F on O's site in amorphous InGaZnO4 (cooled at 270 K/ps), at an O site originally bonded to Ga at 1.90 Å, Zn at 1.98 Å, Zn at 2.05 Å, In at 2.19 Å / HSE06 (relaxed in HSE06) (remark: a learned potential made the glass; not checked against measurements; one site in one model; includes a lasting rearrangement of the glass) / (1+/1−) level's depth below the conduction band minimum -0.66 eV